First-principles data

formula & symmetry & system & functional & remark & result \\
\hline
polar orthorhombic (Pca21) HfO2 with Al on 6.25% of the cation sites and W on 3.12% of the cation sites & - & stress-free, one quasi-random Hf29Al2WO64 cell, single domain, axis 1 the long one and 3 along the polarization as counted from fluorite & HSE06 & not checked against measurements & effective d33,f of a film clamped by its substrate, along c -5.45 pm/V \\
wurtzite GaN & - & fluorine–fluorine defect pair (FN–FN), charge +1, spin 1/2, about C1 symmetry, nucleus: Ga with 4 N at 1.94 to 1.95 Å, 3.2 Å from the atom with the most spin & HSE06 & this charge is never the stable one; the isotropic part lacks core polarization & smallest-magnitude principal value of the ⁶⁹Ga hyperfine tensor 57.9 MHz; middle principal value of A(⁶⁹Ga) by magnitude 58.1 MHz; principal value of A(⁶⁹Ga) with the greatest magnitude 71.4 MHz \\
amorphous oxide of Ga and Zn in the atomic ratio 1:5 & - & Ga atom (bonded to 5 O; 3.37 Å from the defect) at interstitial H (charge -1; as H on metal; nearest metals Zn at 1.6 Å, Ga at 1.7 Å, Ga at 3.1 Å, Zn at 3.2 Å and Zn at 3.4 Å) & r2SCAN & not checked against measurements; a learned potential made the glass; usually not the lowest form at this charge; without the cell's charged background, about 0.2 eV higher per unit of positive charge; with the core hole its sign may differ & Ga 1s XPS binding energy shift (initial-state approximation) referenced to the mean of all Ga sites in the defect-free film 0.22 eV; initial-state contribution to the Ga 1s binding energy shift, referenced to the same atom with no defect present 0.00 eV \\
amorphous oxide with a metal composition of In:Ga:Zn = 5:1:3 & - & In atom (bonded to 5 O; to 4 O without the defect; 3.59 Å from the defect) at an O vacancy with one H 3.0 Å away (charge -1; as H on metal; the missing O was bonded to 1 Ga and 2 Zn; the metals nearest to the vacant site are Ga at 1.6 Å, Zn at 1.7 Å, Zn at 2.0 Å, Zn at 3.0 Å and Zn at 3.2 Å) & HSE06 on r2SCAN geometries & such values missed their lab check, which had only other elements; a learned potential made the glass; it may ionize in a larger cell; metals trap two of the electrons, and in HSE06 such forms are almost never as stable as charge +1; the sign means little, as η is near 1 & ¹¹⁵In nuclear quadrupole coupling constant (C_Q) 286 MHz \\
wurtzite AlN & P63mc & Ir on Al's site, charge -1, spin 3/2, about C3v symmetry, nucleus: Ir with 4 N at 2.10 to 2.14 Å, part of the defect and with the most spin & r2SCAN on HSE06 geometries & transition-metal guests' couplings missed their lab check; the orbital term is left out, and may be large; the isotropic part lacks core polarization; in a test radical the isotropic part was over 25% off the all-electron value & anisotropic ¹⁹³Ir hyperfine constant b (A∥ = a + 2b) 1.10 MHz \\
NTa & P$\bar{6}$m2 & sulfur interstitial migration, at rest S takes a site of N and pushes that atom out, in the fastest direction, within the (001) plane, under 1 bar each of H2S and H2, as if the solution stayed dilute and no compound formed & RPBE + harmonic transition-state theory on rescaled r2SCAN geometries and vibrations & not checked against measurements; the small cell strains the interstitial, raising its energy; the small cell strains the saddle, raising its energy; a lower path may have been missed & log₁₀ of the permeability Φ (atoms m⁻¹ s⁻¹) at 100 °C -131.9; log₁₀ of the permeability Φ (atoms m⁻¹ s⁻¹) at 400 °C -64.5; log₁₀ of the permeability Φ (atoms m⁻¹ s⁻¹) at 800 °C -33.1 \\
initially clean Mo(110) with 1.2 F atoms added per nm² & - & recoil ejection of MoF from the surface, kick along the outward normal to the group MoF as a whole with ligands that it shared with its neighbours, which has 10 Mo-Mo and 2 F-Mo bonds to the surface and whose Mo lies 1.48 Å below the highest atom, 0.84 nm² cell at 0 K, one trajectory after a recoil of 9.008 eV & r2SCAN molecular dynamics & - & sum of the sphere-projected local magnetic moments on the MoF at 14.63 fs 0.00 μ_B; sum of the sphere-projected local magnetic moments on the MoF at 29.58 fs 1.87 μ_B; sum of the sphere-projected local magnetic moments on the MoF at 45.95 fs 2.75 μ_B; sum of the sphere-projected local magnetic moments on the MoF at 62.73 fs 3.34 μ_B; sum of the sphere-projected local magnetic moments on the MoF at 84.95 fs 3.71 μ_B; sum of the sphere-projected local magnetic moments on the MoF at 111.1 fs 3.62 μ_B \\
near-interface O vacancy complexed with 2 F atoms for SiO$_2$ on the polar faces of Al$_{0.25}$Ga$_{0.75}$N & - & 1.0 Å into the amorphous SiO2 from interface 1, the metal face, (0001), of Al0.25Ga0.75N against SiO2 & HSE06 & one site in one model; includes a wider rearrangement of the stack; not checked against measurements & energy of reaction for passivation, with the atomic chemical potential fixed by F$_2$ molecules and E$_F$ at the centre of the Al$_{0.25}$Ga$_{0.75}$N band gap (negative if energy is released) -9.06 eV; passivation reaction energy (negative if exothermic) from 2 HF, releasing H2 (Fermi level at mid-gap of Al0.25Ga0.75N) -3.25 eV \\
OH-terminated α-cristobalite SiO$_2$(101) bearing 4.9 single Si–OH groups per square nanometer & - & C atom (in C10H10LaO3; bonded to H, 2 C and La; C-C 1.42 to 1.51 Å, C-La 2.68 Å) of the adsorbed product of the step O-La(C5H5)2* + O3 → O-La(C5H5)(C5H5O3)* (earlier: LaCp3 binds at O-H and loses Cp as CpH), coverage 0.61 per nm² & PBEsol ΔSCF on r2SCAN+rVV10 geometries & its lab check passed, but had no case like this; the product may have lower forms & C 1s core-level binding energy (CLBE, from the surface's pre-adsorption vacuum level, aligned to one measured peak) 288.64 eV \\
aqueous cleavage of the Si-O bond of Si(OH)3-OAs(OH)2 (a cluster model of arsenic-doped oxide) by HO2⁻ (keeping its O-O bond) & - & 3 further explicit waters, etchant at 1 mol/L, associative path & ωB97M-V/SMD//B3LYP-D4 & this method missed its lab check; the change with temperature is unreliable & largest free energy barrier at 80 °C measured from the reactants or any preceding minimum 38.2 kJ/mol; log10 of the reaction rate per bond in 1/s from the Eyring equation at 80 °C with 1 M etchant 7.2 \\
otherwise bare ZrN(100) slab with adsorbed InMe3 & - & coverage 0.73 per nm², reacted: split into InC2H6 (on N and Zr) and CH3 (on Zr), 1 In-C bond opened & rev-vdW-DF2 & the same calculation in r2SCAN+rVV10 missed its lab check; other products may be lower & reactive adsorption energy E$_{ads}$ vs. gas-phase adsorbate (more negative = stronger binding) -1.75 eV \\
bare Ir(111) slab & - & F atom (bonded to Ir of the surface; one of 3 alike) of reacted ClF3 (split into Cl (on Ir) and 3 × F (on Ir)), coverage 0.98 per nm² & r2SCAN ΔSCF on r2SCAN+rVV10 geometries & not checked against measurements; other products may be lower & ΔE$_B$(F 1s) + Φ(adsorbate-free surface), relative to the average over 3 F bonded to Cl in gaseous ClF$_3$ -5.82 eV; initial-state part of the F 1s shift (relative to F bonded to Cl in gaseous ClF3, a mean over 3 such atoms, after adding the adsorbate-free surface's work function) -2.44 eV; final-state (screening) part of the F 1s shift (relative to F bonded to Cl in gaseous ClF3, a mean over 3 such atoms, after adding the adsorbate-free surface's work function) -3.38 eV \\
C on O's site with added H near the interface of amorphous Al2O3 on amorphous InGaZnO4 & - & 1.2 Å into the amorphous InGaZnO4 from interface 1 & HSE06 & one site in one model; one charge is only metastable; the glass itself may hold the carrier; the passivant doesn't stay bonded at the defect; includes a wider rearrangement of the stack; an unsure charge correction; its depth differs with its charge; this method missed its lab check & trap energy E$_T$ − E$_V$ for the +7/+6 transition, with respect to the a-InGaZnO$_4$ valence band 3.51 eV \\
rearranged form of amorphous Si3N4 with F and NH & - & one impact of a neutral 25 eV He atom, incident along the normal, on a line that passes 1.77 Å from H 0.7 Å above the top and 1.30 Å from N at the top, slab at 0 K, depths below the host's highest atom, negative above it & r2SCAN molecular dynamics & one trajectory, not a mean; a learned potential made the glass & instantaneous projectile kinetic energy (t = 11.9 fs) 9.66 eV; instantaneous projectile kinetic energy (t = 13.1 fs) 10.46 eV; instantaneous projectile kinetic energy (t = 27.5 fs) 8.76 eV; instantaneous projectile kinetic energy (t = 42.1 fs) 13.38 eV; instantaneous projectile kinetic energy (t = 55 fs) 13.25 eV; instantaneous projectile kinetic energy (t = 70.4 fs) 13.56 eV \\
step CH$_3$C(CH$_2$)CH$_2$* → CH$_2$CCH$_2$* + CH$_3$* on the (001) surface of η2-CuAl (b < c < a) with Al/Cu termination & - & - & harmonic transition-state theory on optB88-vdW//rev-vdW-DF2 & the same calculation in rev-vdW-DF2 missed its lab check on barriers & log10(k$_1$/s⁻¹), forward step, T = 200 °C -4.3; log10(k$_1$/s⁻¹), forward step, T = 300 °C -1.3; log10(k$_1$/s⁻¹), forward step, T = 400 °C 0.9; common logarithm of the rate constant of the back reaction in s⁻¹ per site, at 300 °C and unit coverages -3.9 \\
zinc-blende AlP & F-43m & I on P's site & HSE06 & a charge may not be stable & emission linewidth at 300 K for hole capture by the +1 charge state 0.32 eV \\
TiN(111), with a full layer of NH in the places of the next N & - & reaction N-H* + Hf(NEtMe)4 → N-Hf(NEtMe)3* + HNEtMe (first ligand exchange), 0.93 nm² cell & RPBE//r2SCAN+rVV10 & not checked against measurements & ΔE$_{ads}$ before reaction (negative if bound) 0.77 eV; reaction energy after desorption of the gaseous product, relative to the separated reactants 1.44 eV; energy change from the separated reactants to the separated products, at the energetically preferred site found 0.67 eV; E(adsorbed products) − E(separated reactants), before desorption 3.21 eV \\
CO* → C* + O* over Si-terminated NbSi$_2$(10$\bar{1}$2) bearing 13.7 Si adatoms/nm² & - & 1.53 nm² cell & r2SCAN+rVV10//rev-vdW-DF2 & the same calculation in rev-vdW-DF2 missed its lab check on clean surfaces' barriers; the layer has a lower arrangement that the search missed; the surface itself rearranges & reverse reaction barrier with respect to separately adsorbed products 2.37 eV; apparent activation energy relative to the gas-phase reactant -0.52 eV; change in transition-state energy from the clean surface, with both energies relative to the gas -0.20 eV \\
crystalline BP (F-43m) containing 3.12 C_P impurities per hundred P sites (1.3×10²¹ cm⁻³) & - & periodic array of neutral dopants, at the undoped r2SCAN lattice, no spin-orbit coupling & TASK on r2SCAN geometries & not checked against measurements & depth of E$_F$ below the valence-band edge for rigid undoped-host bands with the same hole count 0.405 eV; D(E$_F$) for rigid bands of the pure host at matched hole density 5.2e+21 per eV per cm³ \\
rhombohedral perovskite AlLaO$_3$ & - & nitrogen–nitrogen defect pair (NO–NO), charge +3, C1 symmetry, local vibrational mode: the only one, mainly a stretch of N-N & r2SCAN & its lab check passed, but had no case like this & ω$_{harm}$ 1859 cm^-1; harmonic frequency with ¹⁵N substituted for ¹⁴N at both N atoms of the defect 1796 cm^-1 \\
monoclinic Ga$_2$O$_3$ & - & nitrogen–hydrogen defect pair ($\mathrm{N_{O}}$–$\mathrm{H_{i}}$), on the O site with 3 Ga neighbours at a mean 1.87 Å, net spin 0 μB at charge +2 and 1 μB at charge +1, in a metastable form at charge +1 & DD-r2SCAN & one charge is never the lowest (negative U); the pair isn't bound at some charges & ΔQ in the one-dimensional configuration coordinate diagram (+2/+1) 4.21 amu^½ Å; max. atomic displacement, +2/+1 0.58 angstrom \\
Ru & P6$_3$/mmc & Ti-P pair (Ti on Ru's site and P on Ru's site), 96-site supercell, 2.78 Å apart, on lattice sites 2.65 Å apart, sharing 2 host neighbours & r2SCAN & - & nearest P–Ru separation 2.54 angstrom; offset Δr(P) from the lattice site 0.20 angstrom \\
gas-phase reaction Al(C$_2$H$_5$)$_2$(NH$_2$) + NH$_3$ → Al(C$_2$H$_5$)(NH$_2$)$_2$ + C$_2$H$_6$ & - & - & CCSD(T)//ωB97X-D3(BJ) & - & ΔH$_{rxn}$ at 298 K -99.5 kJ/mol \\
Pd$_2$Si & P$\bar{6}$2m & C trapped at a vacancy of Si, the lowest of the inequivalent Si sites, C next to 6 Pd & PBEsol on rescaled r2SCAN geometries & not checked against measurements & interstitial C–vacancy binding energy without zero-point correction (positive = attractive) 1.02 eV; energy released when the vacancy captures an interstitial C atom (positive if exothermic, with r²SCAN zero-point correction) 1.05 eV \\
O vacancy near the SiO$_2$/Si$_{0.5}$Ge$_{0.5}$(001) interface, with Si$_{0.5}$Ge$_{0.5}$ strained to Si & - & 5.7 Å into the amorphous SiO2 from interface 1, total charge 0, reaction: Si-Si + HF → Si-F + H-Si & HSE06 & one path at one site in one model; not checked against measurements & transition-state energy relative to the isolated neutral site and gas-phase HF 1.48 eV; final-state energy relative to the isolated neutral site and gas-phase HF -2.38 eV \\
amorphous oxide with a metal composition of In:Ga:Zn = 5:1:6 & - & In atom (bonded to 6 O at 2.09 to 2.32 Å), defect-free, quenched sample 6 & r2SCAN with semicore states & such values missed their lab check, which had only other elements; a learned potential made the glass & ¹¹⁵In nuclear quadrupole coupling constant (C_Q) -168 MHz \\
OH-terminated α-Al$_2$O$_3$(0001) with terminal and bridging OH densities of 5.1 and 5.1 nm⁻², respectively & - & Zr atom (in C9H17N2Zr; bonded to 2 N and 5 C, and to O of the surface) of the adsorbed product of the step O-H* + ZrCp(NMe2)3 → O-Zr(C5H5)(NMe2)2* + HNMe2, coverage 0.73 per nm² & HSE06 ΔSCF on r2SCAN+rVV10 geometries & its lab check passed, but had no case like this; its calibration, in a metal, may not carry over; the product may have lower forms; less sure for a transition metal in a compound & Zr 3d5/2 core-level binding energy (CLBE, from the surface's pre-adsorption vacuum level, aligned to one measured peak) 186.85 eV \\
4H-CSi & P6$_3$mc & chlorine dopant on a carbon site (ClC), 4H polytype, hexagonal (h) C site, charge -1, no free-carrier scattering, 1e20 defects/cm³ & HSE06 (partly with r2SCAN force constants) + T-matrix and Boltzmann transport & the same calculation in r2SCAN missed its lab check on dopants that give free carriers; from a small supercell, whose images affect the defect strongly & average inverse relaxation time for phonon-defect scattering at 2 THz (mass term only) 0.052 ns⁻¹; average inverse relaxation time for phonon-defect scattering at 3 THz (mass term only) 0.28 ns⁻¹; average inverse relaxation time for phonon-defect scattering at 4 THz (mass term only) 1.0 ns⁻¹; average inverse relaxation time for phonon-defect scattering at 6 THz (mass term only) 8.0 ns⁻¹; average inverse relaxation time for phonon-defect scattering at 8 THz (mass term only) 47 ns⁻¹; average inverse relaxation time for phonon-defect scattering at 12 THz (mass term only) 22 ns⁻¹ \\
amorphous oxide of In and Zn in the atomic ratio 1:2 & - & O atom (bonded to 1 In and 3 Zn; 3.50 Å from the defect) at an O vacancy (charge 0; the missing O was bonded to 4 Zn; nearest metals Zn at 1.6 Å, Zn at 1.7 Å, Zn at 1.8 Å, Zn at 2.4 Å and Zn at 3.4 Å) & r2SCAN & such values missed their lab check; a learned potential made the glass & electric quadrupole coupling constant C_Q of the O-17 nucleus 3.17 MHz; quadrupolar asymmetry parameter η$_Q$ 0.56 \\
diamond-cubic Ge & Fd-3m & Ru on Ge's site, at the measured lattice, charge -1, spin 1/2, about C3v symmetry, nucleus: Ge with 4 Ge at 2.45 Å, 6.23 Å from the atom with the most spin, mean of 3 alike & HSE06 & sensitive to the k-mesh; rough, as it's sensitive to the k-mesh; the isotropic part lacks core polarization & a$_{iso}$(⁷³Ge) -20.0 MHz; anisotropic ⁷³Ge hyperfine coupling constant b (A∥ = a + 2b) -0.90 MHz \\
HfSiO4 & I41/amd & B on Si's site next to F on O's site, in its lowest form at each charge & HSE06 & the pair may not be bound; not checked against measurements & lowest of the three principal elastic dipole components, charge -2, Fermi level pinned to the VBM (positive = lattice dilation) -2.5 eV; median eigenvalue of P$_{ij}$ for q = -2 and E$_F$ = E$_v$ (positive = lattice expansion) 1.0 eV; highest elastic dipole principal value for the defect with charge -2, Fermi level at the top of the valence band (expansion positive) 7.5 eV \\
an intermediate of the gas-phase silylation Mo(N(CH3)2)4 + SiH2Cl2 → Mo(N(CH3)2)3(SiHCl2) + HN(CH3)2 & - & singlet, whose only reacting bonds are the old Mo-N and the new H-N & ωB97X-D3(BJ) & - & H–N distance (bond formed in the reaction) 1.02 angstrom; Mayer bond order (MBO) of the H–N bond created during the reaction 0.90 \\